crystal, space group, case, method, C33 [GPa], C44 [GPa], VRH Poisson's ratio, longitudinal acoustic velocity (polycrystalline average) [km s⁻¹], transverse sound velocity vt of the polycrystalline aggregate [km s⁻¹], θD^el [K]
trigonal Mn4NbW, "P-3m1, No. 164", -, PBEsol, 460.8, 94.03, 0.346, 6.219, 3.020, 437.1
hexagonal As2Ba2CuLi, "P-6m2, No. 187", -, N12, 69.23, 31.78, 0.217, 3.963, 2.383, 267.5
K2NiF4-type C2S, -, -, r2SCAN, 318.9, 111.2, 0.233, 9.147, 5.399, 809.9
Rb2Cd2SbBi, P4mm, on the lattice of Rb2Cd2AsBi, r2SCAN, 46.70, 6.07, 0.332, 2.788, 1.399, 145.8